With r²SCAN+rVV10, we obtain for the reaction Al-N + CH3OH → Al-OCH3 + H-N of one molecule with one Al-N bond in amorphous AlN (at one 1.83 Å bond picked for a low product, with the attacked Al bonded to 4 N, and the leaving N to 3 Al at angles of 116° and 136° to the bond) (remark: this method missed its lab check on reaction energies; a learned potential made the glass; other bonds change too; the search is unsure in glasses with a metal; the molecule falls apart with no barrier) a reaction energy (from the free gas and the empty glass, negative if favourable) of 1.03 eV.
With r²SCAN+rVV10//rev-vdW-DF2, we obtain for the reaction H2* → 2 H* on Rh(111) precovered with 4.0 CHC per nm² (1.01 nm² cell) (remark: not checked against measurements; the surface itself rearranges; an adsorbed state may be short-lived; the slab's lower magnetic state isn't used) a reaction energy (each species adsorbed separately) of -0.81 eV.
With rev-vdW-DF2, we obtain for the reaction NH3* → NH2* + H* on Ru(10-15) precovered with 1.8 (EtCp) per nm² (1.69 nm² cell) (remark: not checked against measurements) a reaction energy (each species adsorbed separately) of -0.84 eV.
Calculations on the reaction O-AlEt2* + O3 → O-AlEt(OOOEt)* (oxidant's insertion; following O-H* + AlEt3 → O-AlEt2* + C2H6; the grafted Al is bonded to one O and one OH of the surface) on α-Al2O3(0001), hydroxylated, 15.3 bridging OH groups/nm² (surface cell area 1.37 nm²) with HSE06-D3(BJ)//r²SCAN+rVV10 (remark: not checked against measurements) yield a reaction energy (from the separated reactants to the product) of -3.95 eV.
With RPBE//r²SCAN+rVV10, we obtain for the reaction O-AlEt(OH)* + H2O → O-Al(OH)2* + C2H6 (co-reactant's ligand exchange; following O-H* + AlEt3 → O-AlEt2* + C2H6 and then O-AlEt2* + H2O → O-AlEt(OH)* + C2H6; the grafted Al is bonded to one O and one OH of the surface) on α-cristobalite SiO2(101) at a hydroxyl coverage of 4.9 nm⁻² (one OH per silanol Si) (1.63 nm² surface cell) (remark: not checked against measurements) a reaction energy (from the separated reactants to the separated products) of -1.58 eV, a reaction energy (from the separated reactants to the adsorbed products, before desorption) of -1.41 eV and a desorption energy of the gaseous product of -0.17 eV.
Calculations on the surface reaction Me-amd* + O* → CH3NC(CH3)NCH2* + OH* on Cu(111) (Me-amd: N,N'-dimethylacetamidinate) with rev-vdW-DF2 (remark: not checked against measurements) yield a reaction energy (each species adsorbed separately) of 0.05 eV.
Calculations on bond cleavage in adsorbed SiH2I2 yielding SiHI2* + H* on the Mo/Si termination of tetragonal MoSi2(110) with rev-vdW-DF2 (remark: not checked against measurements) yield a reaction energy (each species adsorbed separately) of 0.00 eV.
With HSE06-D3(BJ)//r²SCAN+rVV10, we obtain for the reaction Ga(CH3)2* + H* → GaCH3* + CH4(g) (elimination from an adsorbed fragment; the group's CH3 leaves with the other site's H) at two bonded surface atoms (In-H and N-Ga(CH3)2) on InN (10-10) surface, otherwise clean (surface cell area 1.61 nm²) (remark: not checked against measurements; a carrier lies partly on the slab's underside; its electronic state is in doubt; the surface rearranged as it relaxed) a reaction energy (to the separated products) of 0.65 eV, a reaction energy (to the adsorbed products, before desorption) of 0.38 eV and a desorption energy of the gaseous product of 0.26 eV.
With optB88-vdW//rev-vdW-DF2, we obtain for the reaction Al(hfac)(CH3)* → Al(CH3)* + hfac* on Al/Cu-terminated θ-CuAl2(101) (hfac: hexafluoroacetylacetonate) (remark: this method puts whole depositions too far uphill; the surface itself rearranges) a reaction energy (each species adsorbed separately) of 1.09 eV.
Calculations on the etch step (*N)2(*NH)Si(NH2) + HF(g) + HF(g) → (*N)2SiF(NH2)···*NH2 + HF(g) (HF adding across the Si-N back bond (to *NH), with a second HF as the proton's relay) on a-Si3N4 surface at coverages of 4.3 nm⁻² for NH2 and 4.3 nm⁻² for NH (at the Si coordinated before reaction to four N (1.71, 1.71, 1.81, 1.85 Å), 1.16 nm² cell) with rev-vdW-DF2//r²SCAN+rVV10 (remark: not checked against measurements; its edge-sharing tetrahedra may be unusually reactive; one patch of a glass that a learned potential made; one site of one small amorphous model; other bonds change too; the surface is metastable, as it has a lower form) yield a reaction energy (from the separated reactants to the separated products) of -2.64 eV, a reaction energy (from the separated reactants to the adsorbed products, before desorption) of -3.03 eV and a desorption energy of the gaseous product of 0.39 eV.
With rev-vdW-DF2, we obtain for I loss from SiH2I2* to give SiH2I* and I* on the Si-terminated (112) facet of tetragonal-phase WSi2 already carrying 12.9 O adatoms per nm² (1.24 nm² surface supercell) (remark: not checked against measurements; the surface itself rearranges; it may split as it lands; may include a further rebuilding of the surface) a reaction energy (each species adsorbed separately) of -0.07 eV.
With RPBE//rev-vdW-DF2, we obtain for the reaction Ni(Me-amd)* + H* → Ni* + HMe-amd* on Ni/Si-terminated NiSi(010) (axes b < a < c) (HMe-amd: N,N'-dimethylacetamidine, Me-amd: N,N'-dimethylacetamidinate) (remark: this method puts whole depositions too far uphill) a reaction energy (each species adsorbed separately) of 0.36 eV.
Calculations on the surface reaction SiF(CH3)2_ads → Si(CH3)2_ads + F_ads on single-crystal Pt(111) with optB88-vdW//rev-vdW-DF2 (remark: not checked against measurements) yield a reaction energy (each species adsorbed separately) of 1.55 eV.
With optB88-vdW//rev-vdW-DF2, we obtain for the elementary step cyclo[CH2CHCHCHCHCHCHCH]* → cyclo[CHCHCHCHCHCHCHCH]* + H* on η2-phase CuAl(001) with mixed Al/Cu termination (lattice setting b < c < a) (remark: not checked against measurements) a reaction energy (each species adsorbed separately) of -0.17 eV.
With optB88-vdW//rev-vdW-DF2, we obtain for AlFI* → AlI* + F* on the Al-terminated D0₂₃ ZrAl3(110) surface (remark: this method puts whole depositions too far uphill) a reaction energy (each species adsorbed separately) of 0.26 eV.
With rev-vdW-DF2//r²SCAN+rVV10, we obtain for the ligand transfer F* + Sn(acac)2 → acac* + SnF(acac), which hands acac to a top Sc atom (originally bonded to 5 F) on fivefold-coordinated site on ScF3(100) (surface unit cell of 1.62 nm²) (remark: not checked against measurements; the product has a lower form) a reaction energy (from the separated reactants to the separated products) of 0.35 eV and a desorption energy of the gaseous product of 1.84 eV.
Calculations on the reaction Ru(dmbd)(CO)3* → Ru(CH3C(CH)C(CH2)CH3)(CO)3* + H* on Al/Ru-terminated RuAl(110) (dmbd: 2,3-dimethylbutadiene) with r²SCAN+rVV10//rev-vdW-DF2 (remark: this method puts whole depositions too far uphill; the slab's lower magnetic state isn't used) yield a reaction energy (each species adsorbed separately) of -1.13 eV.
With PBE0-D3(BJ) on r²SCAN+rVV10 geometries, we obtain for the reaction B-O + H2 → B-H + H-O of one molecule with one B-O bond in boron-doped amorphous silica (4 B per 15 Si, Si30B8O72 supercell) (attack on B in one BO3 unit, breaking a representative 1.36 Å bond to the O that bridges 1 B and 1 Si at 125°) (remark: the same calculation in r2SCAN+rVV10 missed its lab check on reaction energies; the glass is a bond-switching model; the attacked bond doesn't fully break) a reaction energy (from the free gas and the empty glass, negative if favourable) of 0.81 eV.
With r²SCAN+rVV10//rev-vdW-DF2, we obtain for I transfer to the surface (SiH2I2* → SiH2I* + I*) on the Si-terminated NiSi2(111) slab with a preadsorbed Ni layer of 15.6 atoms nm⁻² (1.15 nm² surface supercell) (remark: not checked against measurements; an adsorbed state may be short-lived; it may split as it lands) a reaction energy (each species adsorbed separately) of -0.82 eV.
With r²SCAN+rVV10//rev-vdW-DF2, we obtain for the reaction Ni(tmeda)Cl2* + Al(CH3)2* → Ni(tmeda)Cl* + Al(CH3)2Cl* on Ni(111) (tmeda: tetramethylethylenediamine) (remark: this method puts whole depositions too far uphill; a bond is so stretched that an adsorbate may be little more than its pieces; a pose with a barely broken bond is lower) a reaction energy (each species adsorbed separately) of -0.90 eV.
Calculations on the reaction CH2CC* → CH2* + C2* on Si/Ti-terminated Ti5Si3(0001) with rev-vdW-DF2 (remark: not checked against measurements; the program warned about an electronic state; an adsorbed atom has sunk below the surface) yield a reaction energy (each species adsorbed separately) of -1.75 eV.
Calculations on the reaction TaNI3* + H* → TaNI2* + HI* on N-terminated ε-TaN(10-11) with RPBE//rev-vdW-DF2 (remark: this method puts whole depositions too far uphill) yield a reaction energy (each species adsorbed separately) of 1.90 eV.
With r²SCAN+rVV10//rev-vdW-DF2, we obtain for the surface reaction CH3F_ads → CH3_ads + F_ads on single-crystal Ir(100) (remark: not checked against measurements) a reaction energy (each species adsorbed separately) of -1.06 eV.
Calculations on cleavage of hydrogen from surface-bound CH3OH, with CH2OH and H both staying adsorbed, on Ni2Al3(10-11) terminated by aluminum with RPBE//rev-vdW-DF2 (remark: not checked against measurements) yield a reaction energy (each species adsorbed separately) of -0.39 eV.